## La4N2S3 (Pnnm), (101) surface, ending in S (out of LaS) over La (out of LaS) and La, from the bulk band edges
hybrid DFT (HSE06) results
electron affinity χ: 3.58 eV